Computed values

r2SCAN+rVV10 gives CdCN2 (R-3m) an energy liberated on incorporation of O2 of 5.02 eV per molecule and an O2 mass uptake (step 1) of 31.5 %.